Relaxed structures from a DFT study of Ni on In's site at the perfect screw dislocation in InP (F-43m)

They can include metastable forms and reference structures, such as a clean host or a free molecule. Learned potentials proposed many of the starting structures, and made any amorphous part.

The defect in the dipole's cell (In287NiP288, charge +1, net moment 2 μB), relaxed in r2SCAN:
576
Lattice="22.1075 -20.4519 2.0873 21.4886 20.4519 -2.0897 0 0 16.707" pbc="T T T"
In 31.322 10.638 -1.023
P 14.396 9.725 -0.791
P 28.901 9.829 -0.788
In 14.39 7.167 -0.698
P 26.489 6.439 -0.595
P 21.648 9.807 -0.567
In 16.804 10.592 -0.634
In 24.057 10.679 -0.61
P 16.803 13.15 -0.604
In 26.463 14.105 -0.639
P 19.25 6.377 -0.538
In 21.655 7.251 -0.517
P 24.051 13.236 -0.541
In 19.209 14.022 -0.511
In 19.278 3.826 -0.373
P 19.186 16.577 -0.35
In 21.586 17.461 -0.328
In 17.102 0.407 -0.035
In 42.367 0.418 0.028
In 24.201 0.461 -0.009
P 21.495 20.007 -0.027
P 14.772 -0.534 0.054
In 6.024 0.496 0.108
P 26.759 -3.79 0.429
In 14.699 -3.075 0.418
P 5.918 3.036 0.418
In 37.415 3.751 0.438
In 29.183 -2.955 0.536
P 34.996 2.836 0.605
P 12.348 -4.049 0.741
In 8.326 3.848 0.683
In 12.285 -6.567 0.82
P 8.328 6.417 0.789
P 31.623 -7.209 0.873
In 32.554 7.206 0.917
P 10.747 9.781 1.025
P 32.549 9.768 1.025
In 10.745 7.213 1.137
P 9.838 -7.256 1.184
In 34.015 -6.347 1.238
P 33.954 -3.735 1.342
P 30.135 6.408 1.256
In 13.168 10.598 1.251
In 27.693 10.695 1.326
P 13.231 2.89 1.385
In 30.112 3.857 1.39
P 15.615 6.34 1.425
P 27.697 13.257 1.414
P 11.153 -0.616 1.526
In 18.023 7.204 1.534
In 25.274 7.285 1.5
P 18.018 9.762 1.469
P 25.277 9.841 1.466
In 20.426 10.633 1.523
In 15.58 14.006 1.466
P 4.946 -3.788 1.642
In 36.409 -3.024 1.633
In 7.344 -2.879 1.564
P 27.711 3.033 1.647
In 15.626 3.78 1.59
P 22.871 6.408 1.579
P 20.417 13.189 1.575
In 22.824 14.063 1.567
P 20.494 2.966 1.746
In 22.89 3.855 1.74
P 22.792 16.616 1.742
P 36.206 -0.479 1.991
In 13.461 0.381 2.01
P 18.204 -0.467 2.121
P 25.438 -0.399 2.104
In 20.594 0.423 2.076
In 38.665 0.384 2.096
In 2.386 0.455 2.081
In 27.826 0.518 2.103
P 7.24 -0.357 2.173
P 20.805 -17.486 2.403
In 23.209 -16.599 2.413
P 23.114 -3.828 2.403
In 18.282 -3.017 2.393
P 15.884 -3.897 2.531
In 25.514 -2.942 2.471
P 38.639 2.923 2.497
In 4.719 3.876 2.524
P 23.18 -14.044 2.566
In 18.328 -13.26 2.604
In 25.589 -13.176 2.648
In 20.734 -9.822 2.618
P 20.73 -7.263 2.565
In 23.136 -6.385 2.577
P 15.912 -14.14 2.704
P 18.325 -10.701 2.668
P 25.587 -10.613 2.678
P 28 -7.175 2.734
In 15.891 -6.453 2.668
P 30.436 -3.747 2.744
In 11.038 -3.022 2.7
In 27.995 -9.739 2.822
P 9.553 3.124 2.843
In 33.733 3.698 2.833
In 13.482 -9.868 2.884
P 13.487 -7.313 2.922
In 30.419 -6.332 2.925
P 33.758 6.279 2.945
In 9.487 0.588 3.092
In 31.329 10.657 3.151
P 35.278 -7.291 3.295
In 8.627 -6.336 3.316
P 11.982 6.348 3.276
P 31.347 2.792 3.362
In 11.988 3.775 3.398
In 28.914 7.264 3.373
P 14.379 9.768 3.383
P 28.911 9.824 3.383
P 8.664 -3.763 3.516
In 32.782 -2.939 3.536
In 14.391 7.202 3.479
In 16.796 10.608 3.54
In 26.459 14.094 3.531
P 19.24 6.358 3.64
P 26.495 6.439 3.579
P 21.644 9.795 3.609
In 24.051 10.669 3.567
P 16.788 13.168 3.567
P 24.049 13.225 3.634
P 37.672 -3.888 3.687
P 16.853 2.919 3.726
In 26.498 3.891 3.74
In 21.645 7.238 3.66
In 19.198 14.034 3.666
In 3.706 -2.952 3.776
In 40.076 -3.017 3.831
Ni 31.15 0.604 3.798
P 24.108 3.001 3.841
In 19.259 3.801 3.806
P 19.167 16.59 3.827
In 21.571 17.472 3.853
P 39.989 -0.468 4.105
In 16.898 0.382 4.146
P 3.537 -0.418 4.16
P 21.822 -0.443 4.169
P 29.151 -0.306 4.183
In 35.174 0.397 4.239
In 42.386 0.42 4.158
In 5.909 0.454 4.248
In 24.199 0.456 4.152
P 21.464 20.019 4.155
P 14.46 -0.489 4.256
P 24.425 -17.452 4.481
In 19.567 -16.65 4.51
P 19.498 -3.877 4.489
In 21.894 -2.99 4.471
In 19.514 -6.432 4.649
P 26.747 -3.773 4.607
In 14.633 -3.035 4.592
P 5.944 3.017 4.596
In 37.425 3.782 4.637
P 19.548 -14.093 4.676
P 26.801 -14.02 4.742
In 21.958 -13.212 4.659
P 21.954 -10.652 4.708
P 17.11 -7.313 4.74
P 24.361 -7.215 4.685
In 29.142 -2.865 4.719
In 14.691 -13.314 4.832
In 17.108 -9.87 4.77
In 24.364 -9.777 4.752
In 26.771 -6.34 4.79
P 32.794 -0.482 4.797
P 35.021 2.901 4.849
In 29.209 -13.169 4.931
P 14.701 -10.755 4.925
P 29.208 -10.611 4.926
P 12.193 -3.783 4.89
In 8.326 3.963 4.904
In 12.229 -6.377 4.988
P 8.315 6.497 4.979
P 31.632 -7.243 5.05
In 32.536 7.19 5.078
In 31.629 -9.807 5.161
P 10.75 9.794 5.205
P 32.543 9.757 5.191
In 10.753 7.229 5.312
P 9.832 -7.228 5.362
In 34.072 -6.53 5.386
P 30.135 6.341 5.409
P 34.13 -3.996 5.457
In 30.146 3.757 5.481
In 13.168 10.606 5.461
In 27.683 10.688 5.489
P 13.213 2.827 5.595
P 15.606 6.318 5.594
P 18.014 9.758 5.637
P 25.272 9.831 5.642
P 27.679 13.245 5.59
In 7.366 -2.925 5.715
In 18.014 7.196 5.708
In 25.273 7.275 5.674
In 20.423 10.633 5.695
P 20.42 13.192 5.744
In 15.58 13.993 5.659
In 22.828 14.07 5.738
P 4.953 -3.804 5.812
In 36.497 -3.066 5.803
P 27.716 3.021 5.822
In 15.612 3.751 5.774
P 22.868 6.404 5.754
P 20.495 2.964 5.919
In 22.891 3.851 5.913
P 22.804 16.626 5.908
In 9.462 0.55 6.044
P 18.204 -0.48 6.216
P 36.539 -0.526 6.157
In 20.588 0.418 6.21
In 27.782 0.484 6.175
P 7.122 -0.419 6.3
P 25.397 -0.408 6.269
In 38.883 0.404 6.254
In 2.372 0.455 6.291
In 13.356 0.344 6.441
In 18.267 -3.024 6.55
P 20.8 -17.488 6.569
In 23.203 -16.606 6.58
P 23.108 -3.832 6.59
P 23.18 -14.051 6.738
P 20.728 -7.262 6.748
P 15.871 -3.913 6.661
In 25.506 -2.945 6.655
P 38.682 2.928 6.667
In 4.714 3.875 6.673
In 18.333 -13.248 6.782
In 25.588 -13.178 6.824
In 20.736 -9.819 6.797
In 15.886 -6.468 6.825
In 23.135 -6.388 6.757
P 15.922 -14.117 6.9
P 18.326 -10.691 6.852
P 25.58 -10.62 6.852
P 27.985 -7.207 6.904
P 30.411 -3.803 6.878
In 13.474 -9.876 7.017
In 27.992 -9.768 6.993
P 13.474 -7.318 7.016
P 32.952 -0.618 7.029
P 9.542 2.986 6.972
In 33.732 3.785 7.034
In 30.398 -6.365 7.086
In 11.042 -3.131 7.131
P 33.765 6.348 7.13
In 31.319 10.635 7.321
P 11.968 6.34 7.448
P 35.27 -7.284 7.539
In 8.605 -6.358 7.505
In 32.84 -3.14 7.456
In 11.94 3.773 7.549
In 28.903 7.261 7.499
P 28.901 9.818 7.54
P 11.152 -0.615 7.615
P 31.337 2.982 7.598
P 14.394 9.727 7.555
P 8.613 -3.799 7.729
In 14.389 7.169 7.652
In 16.802 10.592 7.718
In 24.055 10.68 7.74
P 16.801 13.15 7.747
In 26.461 14.107 7.708
P 19.249 6.377 7.815
P 26.494 6.424 7.75
In 21.654 7.25 7.835
P 21.646 9.807 7.785
P 24.049 13.237 7.812
In 19.207 14.024 7.842
P 37.673 -3.904 7.906
In 3.72 -2.937 7.943
P 16.883 2.934 7.907
In 26.51 3.872 7.916
In 40.072 -3.022 8.026
P 24.108 3.002 8.019
In 19.277 3.825 7.979
P 19.186 16.578 8.003
In 21.586 17.463 8.026
In 35.167 0.358 8.146
P 39.995 -0.478 8.348
P 3.621 -0.398 8.336
P 21.775 -0.435 8.346
P 28.908 -0.421 8.327
In 17.103 0.406 8.315
In 24.166 0.457 8.317
P 21.494 20.009 8.324
P 14.773 -0.534 8.405
In 42.38 0.42 8.368
In 6.023 0.496 8.461
In 31.242 0.559 8.535
In 21.874 -2.982 8.643
P 24.418 -17.448 8.656
In 19.592 -16.632 8.689
P 19.474 -3.865 8.662
P 19.56 -14.082 8.85
In 21.967 -13.21 8.833
In 19.504 -6.421 8.825
P 26.747 -3.806 8.781
In 14.699 -3.076 8.769
P 5.917 3.035 8.771
In 37.419 3.757 8.794
P 26.804 -14.019 8.918
P 21.956 -10.654 8.883
In 17.103 -9.85 8.949
In 24.365 -9.785 8.93
P 17.096 -7.291 8.919
P 24.356 -7.228 8.862
In 29.156 -2.928 8.886
In 14.693 -13.258 9.014
In 26.764 -6.361 8.964
P 35.016 2.836 8.978
In 8.326 3.846 9.036
In 29.206 -13.149 9.14
P 14.686 -10.696 9.103
P 29.211 -10.593 9.115
P 12.348 -4.051 9.092
P 8.327 6.414 9.142
P 31.63 -7.22 9.226
In 12.284 -6.569 9.17
In 31.637 -9.791 9.344
In 32.552 7.239 9.264
P 10.747 9.775 9.38
P 32.552 9.797 9.378
P 9.837 -7.258 9.532
In 10.745 7.208 9.491
In 34.032 -6.388 9.586
P 30.116 6.499 9.593
In 13.172 10.581 9.607
P 34.011 -3.794 9.675
P 13.231 2.89 9.739
In 30.124 3.97 9.659
In 27.693 10.698 9.657
P 15.613 6.342 9.778
In 25.279 7.285 9.839
P 18.016 9.763 9.823
P 25.279 9.841 9.813
P 27.698 13.26 9.757
In 15.582 13.996 9.822
In 7.342 -2.878 9.916
P 11.154 -0.615 9.878
In 15.627 3.782 9.943
P 22.873 6.409 9.929
In 18.023 7.204 9.888
In 20.425 10.634 9.876
P 20.415 13.191 9.93
In 22.823 14.064 9.92
P 4.943 -3.786 9.994
In 36.448 -3.038 9.981
P 27.746 3.022 9.997
P 20.494 2.968 10.099
In 22.89 3.855 10.088
P 22.789 16.617 10.098
P 36.295 -0.489 10.302
P 25.351 -0.413 10.448
In 13.463 0.381 10.363
In 20.588 0.425 10.428
In 38.726 0.391 10.426
In 2.385 0.455 10.435
In 27.723 0.466 10.385
P 18.201 -0.465 10.475
P 7.237 -0.357 10.527
P 20.811 -17.485 10.75
In 18.282 -3.014 10.747
In 23.212 -16.599 10.763
P 23.099 -3.836 10.755
In 25.497 -2.953 10.815
P 38.664 2.927 10.841
P 23.181 -14.044 10.917
P 20.725 -7.265 10.917
In 23.13 -6.391 10.929
P 15.884 -3.892 10.884
In 4.719 3.875 10.877
In 18.332 -13.257 10.956
In 25.589 -13.177 11.001
P 18.326 -10.698 11.021
P 25.586 -10.616 11.03
In 20.735 -9.823 10.97
In 15.893 -6.446 11.021
P 15.921 -14.133 11.058
P 28 -7.183 11.084
P 30.457 -3.76 11.076
In 11.039 -3.021 11.052
In 13.487 -9.853 11.236
In 27.994 -9.744 11.175
P 9.553 3.123 11.197
In 33.79 3.791 11.16
P 13.489 -7.3 11.275
In 30.419 -6.338 11.27
P 33.789 6.353 11.294
In 9.486 0.587 11.445
In 31.3 0.599 11.45
In 31.332 10.678 11.502
P 11.982 6.347 11.631
P 35.284 -7.312 11.656
In 8.628 -6.334 11.665
P 31.357 3.133 11.722
In 28.89 7.325 11.708
P 14.378 9.765 11.746
P 28.905 9.873 11.733
In 32.846 -3.055 11.845
In 11.988 3.774 11.752
In 14.391 7.199 11.836
P 8.665 -3.76 11.867
P 26.493 6.448 11.926
In 16.795 10.606 11.897
In 24.056 10.669 11.916
P 16.786 13.167 11.928
In 26.464 14.089 11.883
P 37.682 -3.898 12.048
P 19.243 6.36 11.994
In 21.649 7.239 12.012
P 21.647 9.796 11.962
P 24.051 13.225 11.986
In 19.196 14.034 12.023
In 3.704 -2.954 12.131
P 16.854 2.922 12.081
In 26.505 3.895 12.054
In 40.083 -3.018 12.189
P 24.113 3.01 12.193
In 19.261 3.803 12.16
P 19.163 16.591 12.191
In 21.567 17.472 12.212
P 40.002 -0.468 12.463
P 3.533 -0.419 12.516
P 21.807 -0.441 12.53
P 29.075 -0.334 12.481
In 16.902 0.386 12.503
In 35.319 0.391 12.528
In 42.396 0.421 12.515
In 24.174 0.467 12.506
P 21.458 20.018 12.521
P 14.463 -0.485 12.611
In 5.906 0.453 12.603
P 24.425 -17.451 12.834
P 19.499 -3.871 12.844
In 21.895 -2.988 12.825
In 19.585 -16.644 12.861
P 26.745 -3.782 12.947
In 14.636 -3.03 12.947
P 33.015 -0.631 12.943
P 19.556 -14.087 13.028
In 21.964 -13.209 13.012
P 24.358 -7.217 13.036
In 19.52 -6.424 13.003
In 29.138 -2.873 13.026
P 5.942 3.017 12.951
In 37.46 3.792 12.98
P 26.8 -14.021 13.096
P 21.955 -10.65 13.06
In 17.122 -9.853 13.123
In 24.365 -9.778 13.104
P 17.117 -7.298 13.094
In 26.767 -6.345 13.137
In 14.719 -13.273 13.181
P 12.196 -3.774 13.244
P 35.061 2.893 13.15
In 29.208 -13.173 13.284
P 14.717 -10.722 13.278
P 29.205 -10.615 13.28
In 12.233 -6.366 13.341
In 8.325 3.962 13.259
P 8.314 6.497 13.333
P 31.631 -7.252 13.4
In 32.556 7.233 13.424
In 31.626 -9.814 13.514
P 32.551 9.791 13.546
P 10.748 9.794 13.561
P 9.835 -7.21 13.716
In 10.752 7.228 13.667
In 34.08 -6.575 13.757
P 34.142 -4.051 13.828
In 30.087 3.952 13.808
P 30.12 6.486 13.77
In 13.167 10.6 13.828
In 27.684 10.694 13.857
P 27.68 13.249 13.95
P 13.213 2.828 13.95
P 15.607 6.318 13.95
In 25.275 7.281 14.024
P 18.017 9.757 13.992
P 25.273 9.835 13.997
In 20.426 10.632 14.048
In 15.576 13.992 14.021
In 7.367 -2.926 14.068
In 15.612 3.751 14.13
P 22.871 6.408 14.109
In 18.016 7.196 14.062
P 20.422 13.191 14.098
In 22.832 14.068 14.091
P 4.955 -3.808 14.164
In 36.497 -3.087 14.16
P 27.715 3.057 14.165
P 20.498 2.967 14.274
In 22.893 3.855 14.265
P 22.806 16.624 14.262
In 9.461 0.549 14.397
P 36.569 -0.538 14.517
In 27.747 0.516 14.485
P 18.208 -0.475 14.576
P 25.393 -0.406 14.62
In 20.593 0.422 14.578
In 38.909 0.402 14.621
P 7.121 -0.419 14.654
In 2.368 0.453 14.65
In 13.356 0.345 14.796
P 20.806 -17.487 14.924
In 23.207 -16.605 14.936
P 23.117 -3.825 14.944
In 18.271 -3.019 14.906
P 15.876 -3.905 15.017
In 25.52 -2.949 15
P 38.688 2.928 15.022
In 4.714 3.875 15.029
P 23.182 -14.049 15.093
In 18.345 -13.24 15.135
P 20.734 -7.256 15.102
In 23.14 -6.383 15.11
P 15.935 -14.107 15.248
In 25.589 -13.177 15.179
P 18.334 -10.684 15.206
P 25.58 -10.619 15.206
In 20.743 -9.813 15.151
In 15.893 -6.459 15.18
P 30.397 -3.807 15.208
P 33.003 -0.644 15.179
In 27.991 -9.768 15.347
P 27.982 -7.206 15.255
P 9.542 2.985 15.326
In 33.815 3.8 15.31
In 13.485 -9.856 15.37
P 13.48 -7.301 15.371
In 30.397 -6.373 15.432
In 11.043 -3.129 15.486
P 33.773 6.355 15.469
In 32.817 -3.162 15.783
P 11.968 6.341 15.802
P 35.266 -7.29 15.92
In 8.607 -6.354 15.862
In 31.014 0.684 15.93
P 31.349 3.142 15.878
In 11.939 3.774 15.903
In 28.9 7.275 15.907
P 11.151 -0.614 15.97
P 8.615 -3.797 16.084
P 37.658 -3.903 16.278
In 3.722 -2.94 16.297
P 16.884 2.935 16.262
In 26.496 3.892 16.257
In 40.059 -3.022 16.389
P 24.108 3.003 16.374
In 35.194 0.378 16.479
P 39.977 -0.479 16.734
P 3.622 -0.401 16.691
P 21.802 -0.429 16.708
P 28.928 -0.414 16.687
P 24.417 -17.449 17.013
In 19.598 -16.63 17.044
P 19.483 -3.86 17.017
In 21.884 -2.977 17
P 19.563 -14.079 17.206
In 21.97 -13.206 17.189
P 21.96 -10.649 17.239
P 24.363 -7.219 17.216
In 19.51 -6.417 17.18
P 26.804 -14.018 17.274
In 17.109 -9.846 17.303
In 24.369 -9.779 17.285
P 17.101 -7.287 17.274
In 26.771 -6.352 17.317
In 14.705 -13.25 17.36
In 29.206 -13.146 17.495
P 14.691 -10.691 17.455
P 29.211 -10.589 17.469
In 31.637 -9.784 17.697
